r²SCAN+rVV10 gives MnTeS in P3m1 an electric field gradient Vzz at Mn of 0.94 ×10²¹ V/m², an asymmetry parameter η of the Mn EFG tensor of 0.00, a magnitude of the Mn quadrupole coupling constant of 7.53 MHz, a highest zero-field quadrupole resonance frequency of the Mn nuclei of 2.26 MHz, an electric field gradient Vzz at Te of -7.12 ×10²¹ V/m² and an asymmetry parameter η of the Te EFG tensor of 0.00.
r2SCAN predicts that cubic Laves phase NdIr2 has an electric field gradient Vzz at Nd of 0.00 ×10²¹ V/m².